First-principles data

r2SCAN ΔSCF on r2SCAN+rVV10 geometries predicts that an F atom (bonded to Hf of the surface; accepting an H bond from O) of reacted SiMe3F (split into C3H9Si (on O) and F (on Hf)) on hydroxylated monoclinic HfO2(-111) surface (2.3 terminal OH/nm², 2.3 bridging OH/nm²) (0.76 nm⁻² coverage) (remark: its lab check passed, but had no case like this; other products may be lower) has a core-level F 1s binding energy (from the vacuum level of the adsorbate-free surface, calibrated to one measured line) of 689.25 eV. PBEsol on HSE06+D3(BJ) geometries gives an O dangling bond (backed by one Hf) (charge -1; 1.0 Å into the amorphous HfO2 from the interface; nearest its centre are O at 0.0 Å, Hf at 1.8 Å and O at 3.0 Å) in a stack of single-layer WSe2 with an amorphous HfO2 overlayer (remark: atoms' shifts narrowly missed their lab check; one small model of the interface) an initial-state O 1s binding-energy shift caused by the defect (one atom 4.0 Å from the defect's centre) of -0.18 eV, an initial-state Hf 4f binding-energy shift caused by the defect (one atom 4.0 Å from the defect's centre) of -0.20 eV, an initial-state O 1s binding-energy shift caused by the defect (one atom 4.2 Å from the defect's centre, the lower in value of 2 sorts there) of -0.35 eV and an initial-state O 1s binding-energy shift caused by the defect (one atom 4.2 Å from the defect's centre, the higher in value of 2 sorts there) of -0.15 eV. rev-vdW-DF2 predicts that adsorbed OH on Al-terminated NiAl(100) has a shortest bond from adsorbate O to surface Al of 1.93 Å and a O-H bond length within the adsorbate of 0.98 Å. DFT (r2SCAN) gives a Zn atom (bonded to 4 O; 3.68 Å from the defect) at an O vacancy with one H 3.6 Å away (charge -1; as H on metal; the missing O was bonded to 4 Zn; the metals nearest to the vacant site are Zn at 1.6 Å, In at 1.6 Å, Zn at 1.9 Å, Zn at 3.3 Å and Zn at 3.5 Å) in amorphous oxide with a metal composition of In:Ga:Zn = 1:3:6 (remark: not checked against measurements; a learned potential made the glass; metals trap two of the electrons, and in HSE06 such forms are almost never as stable as charge +1; without the cell's charged background, about 0.2 eV higher per unit of positive charge; with the core hole its sign may differ) an initial-state Zn 1s binding-energy shift (relative to its element's mean in the defect-free film) of -0.20 eV and an initial-state Zn 1s binding-energy shift (relative to the same atom without the defect) of 0.20 eV. r2SCAN with HSE06 band edges predicts that Se_{P} in c-boron monophosphide (at the chemical-potential limit giving the lowest formation energy, Δμ(Se) = -0.21 eV, Δμ(P) = -0.7 eV (elemental references)) (remark: not checked against measurements) has a formation energy with Fermi level at valence band top (charge +1) of 0.38 eV and a formation energy with Fermi level in mid gap of 1.36 eV. CCSD(T)//ωB97X-D3(BJ) gives the gas-phase dissociative ionization e⁻ + Mo(acac) → Mo⁺ + acac + 2 e⁻ (acac: acetylacetonato) (remark: not checked against measurements; a ground state's spin is unsure) a thermochemical threshold energy at 0 K of 10.23 eV. PBEsol on HSE06 geometries gives La on Hf's site next to La on Hf's site in HfSiO4 in I41/amd (charge 0, spin 1, about C1 symmetry, nucleus: Si with 4 O at 1.59 to 1.65 Å, 1.65 Å from the atom with the most spin) (remark: the defect's images may have set the spin's place) a net spin on the atom (in its Voronoi cell) of -0.006 electrons. LAK on r2SCAN geometries predicts that a Ga atom (bonded to 4 O; 3.37 Å from the defect) at interstitial H (charge +1; as a hydroxyl; nearest metals Ga at 2.4 Å, Ga at 2.4 Å, Ga at 2.6 Å, Ga at 2.7 Å and Ga at 3.4 Å) in Ga2O3 in the amorphous state (remark: such values missed their lab check; a learned potential made the glass) has a quadrupole coupling C_Q of ⁷¹Ga of 20.9 MHz. hybrid DFT (HSE06) gives Li on Mo's site in 3R-MoS2 in R3m (remark: a charge may not be stable) a transition level above valence band (-2/-3) of 1.23 eV and a transition level below conduction band (-2/-3) of 0.07 eV. r2SCAN ΔSCF on r2SCAN+rVV10 geometries gives a C atom (bonded to 3 H and Al; C-Al 2.03 Å) of intact adsorbed Al2Me6 on surface-hydroxylated (0001) α-Al2O3 (areal density of bridging OH = 15.3 nm⁻²) (0.73 nm⁻² coverage) (remark: its lab check passed, but had no case like this; partly dissociated, with a bond stretched by over 18%) a core-level C 1s binding energy (from the vacuum level of the adsorbate-free surface, calibrated to one measured line) of 288.00 eV. DD-r2SCAN predicts that a vacancy of In next to interstitial H in InGaZnO4 in P2/m (with its cations ordered, on the In site with 6 O neighbours at a mean 2.19 Å, net spin 1 μB at charge -1 and 0 μB at charge -2) has a mass-weighted displacement ΔQ between the charge states (-1/-2) of 3.06 amu^½ Å and a largest displacement of an atom between the charge states (-1/-2) of 0.20 Å. r2SCAN on HSE06 geometries predicts that a substitutional vanadium impurity at the silicon site in 4H-carborundum (4H polytype, charge 0, spin 1/2, on the quasi-cubic site of Si, about Cs symmetry, nucleus: Si with 4 C at 1.87 to 1.89 Å, 3.09 Å from the atom with the most spin, mean of 2 alike, the lower in isotropic coupling's size of 2 such) (remark: the isotropic part lacks core polarization) has an isotropic ²⁹Si hyperfine coupling a of -1.67 MHz and an axial ²⁹Si hyperfine coupling b (A∥ = a + 2b) of -0.40 MHz. DFT (r2SCAN) predicts that MgZnO2:Nb (Pmc2₁, No. 26) with Nb substituting for 3.12% of the Zn (6.6×10²⁰ cm⁻³) (ordered alloy supercell, periodic charge-neutral doping, pristine r2SCAN lattice constants, SOC not included) (remark: not checked against measurements) has a Fermi level above the conduction band edge of 0.733 eV. hybrid DFT (HSE06) gives a Si atom (bonded to 3 Si at 2.31 to 2.33 Å and 1 Ge at 2.37 Å; 4.0 Å from the defect's centre; 6.0 Å into the Si0.75Ge0.25 from the Si0.75Ge0.25/SiO2 interface at the channel's upper face) at C on Si's site with added H (charge 0; spin moment 1 μB; 3.1 Å into the Si0.75Ge0.25 from the Si0.75Ge0.25/SiO2 interface at the channel's upper face) in a stack of HfO2/SiO2 on Si0.75Ge0.25(001) strained to Si (remark: one small model of the interface; the alloy is an ordered stand-in) an intrinsic-atomic-orbital (IAO) charge of Si (ground state) of 0.02 e. DFT (r2SCAN) predicts that an O atom (bonded to 1 Ga and 2 Zn; 3.96 Å from the defect) at an O vacancy holding one H (charge +1; as H on metal; the missing O was bonded to 2 Ga and 1 Zn; nearest metals Ga at 1.8 Å, Ga at 2.7 Å, Zn at 3.0 Å, Zn at 3.5 Å and Ga at 3.6 Å) in amorphous oxide of Ga and Zn in the atomic ratio 1:1 (remark: such values missed their lab check; a learned potential made the glass) has a quadrupole coupling C_Q of ¹⁷O of 5.38 MHz and a field-gradient asymmetry η of 0.45. PBEsol (partly with r2SCAN force constants) + T-matrix and Boltzmann transport predicts that Ba on In's site in bixbyite In2O3 in Ia-3 (S6-symmetric In site, charge -1, no free-carrier scattering, 1e20 defects/cm³) (remark: the same calculation in r2SCAN missed its lab check on dopants that give free carriers; the defect's scattering is probably a little low; rough, as an atom is too loosely held to be harmonic) has a lattice thermal conductivity at 200 K of 13.5 W/(m K), a lattice thermal conductivity at 400 K of 7.08 W/(m K) and a lattice thermal conductivity at 600 K of 5.04 W/(m K). ωB97M-V/C-PCM//B3LYP-D4 predicts that aqueous Si-O scission with F⁻ as the etching species (Si(OSiH3)F2-OSiH3 cluster for SiO2) (associative pathway, 2 additional explicit waters, etchant concentration 1 mol/L) (remark: this method missed its lab check; the change with temperature is unreliable) has a log10 of the Eyring rate per bond in s⁻¹ (80 °C, 1 mol/L of etchant) of 3.2. r2SCAN molecular dynamics gives one impact of a neutral 15 eV Ar atom on Cl/Si0.5Ge0.5(100)-(2×1) at a coverage of 1 Cl per dimer atom (θi = 0°, aim point 0.1 Å off the centre of the largest gap between the top atoms, impact parameters 1.85 Å to Ge (1.2 Å below the top) and 0.23 Å to Ge (2.5 Å below the top), T = 0 K, depth zero at the host's topmost atom and positive inward) (remark: one trajectory, not a mean) a kinetic energy of the slab (at 245.1 fs) of 2.63 eV, a kinetic energy of the slab (at 287.1 fs) of 3.81 eV and a kinetic energy of the slab (at 371.1 fs) of 3.40 eV. ωB97X-D3(BJ) predicts that the gas-phase reaction Cu(acac)2 + Al(C2H5)3 → Cu(C2H5)(acac) + Al(C2H5)2(acac) (acac: acetylacetonate) has a Cu-O distance (reacting bond in the first reactant) of 1.92 Å, a Cu-O Mayer bond order (reacting bond in the first reactant) of 1.16, a Hirshfeld charge on the Cu in the first reactant of 0.65 e, a Al-C distance (reacting bond in the second reactant) of 1.96 Å, a Al-C Mayer bond order (reacting bond in the second reactant) of 1.03 and a Hirshfeld charge on the Al in the second reactant of 0.57 e. r2SCAN ΔSCF on r2SCAN+rVV10 geometries predicts that a C atom (in a molecule with no bond to the surface; bonded to H and 2 C; one of 4 alike) of intact adsorbed benzotriazole on β-Si3N4(0001) with 6.0 NH2 and 6.0 NH per nm² (coverage 0.67 per nm²) (remark: not checked against measurements) has a core-level C 1s binding-energy shift (relative to C bonded to H and 2 C in gaseous benzotriazole, a mean over 4 such atoms) of -1.52 eV, an initial-state part of the C 1s shift (relative to C bonded to H and 2 C in gaseous benzotriazole, a mean over 4 such atoms) of -0.66 eV and a final-state (screening) part of the C 1s shift (relative to C bonded to H and 2 C in gaseous benzotriazole, a mean over 4 such atoms) of -0.86 eV. B3LYP-D4/C-PCM gives the reaction in water of the H2PO4⁻ anion with the silicon nitride model compound Si(NHSiH3)(OH)2-NHSiH3 to break the Si–N bond (associative pathway, 3 additional explicit waters, etchant concentration 1 mol/L) (remark: this method missed its lab check; ωB97M-V's Si-N barriers are far below those from measured etch rates) a Gibbs energy rise at 25 °C (between the two points that set ωB97M-V's barrier) of 57.1 kJ/mol. RPBE//rev-vdW-DF2 gives the reaction Ru(CH2CHCH2)2(cod)* + O* → Ru(CH2CHCH2)(cod)* + CH2CHCH2O* on Ru(0001) precovered with 7.5 O per nm² (1.59 nm² cell, cod: 1,5-cyclooctadiene) (remark: the barrier may be too high, as the path starts above the reactants' lowest state; only an estimate, as no saddle converged) an activation barrier from the separately adsorbed reactants of 2.06 eV. hybrid DFT (HSE06) predicts that a Si vacancy near the interface of Si3N4 on Si(001) (3.8 Å into the Si from interface 1, at a site bonded to 4 Si) (remark: one site in one model; the defect moves or rebonds away from this site; includes a wider rearrangement of the stack; the carrier is trapped on other atoms nearby; its rebonding leaves an atom further out short of a bond; not converged with the cell's size; this method missed its lab check) has a transition level above valence band of Si (0/-1) of 0.71 eV, a transition level below conduction band of Si (0/-1) of 0.41 eV, a transition level above valence band of amorphous Si3N4 (0/-1) of 2.25 eV and a transition level below conduction band of amorphous Si3N4 (0/-1) of 2.20 eV. hybrid DFT (HSE06) predicts that the (Sr_{Hf}–W_{Hf}) defect complex in ordered Hf0.5Zr0.5O2 in Pc (ordered alloy, ground-state structure in each charge state) (remark: the supercell may bias an open shell's anisotropy; not checked against measurements) has a transition level above the valence band top at a hydrostatic volume change of -1.5% (0/-1) of 3.460 eV, a transition level above the valence band top at -2% biaxial strain in the (001) plane (0/-1) of 3.419 eV, a transition level above the valence band top at -1% strain under uniaxial stress along [100] (0/-1) of 3.405 eV and a transition level above the valence band top at +1% strain under uniaxial stress along [100] (0/-1) of 3.484 eV.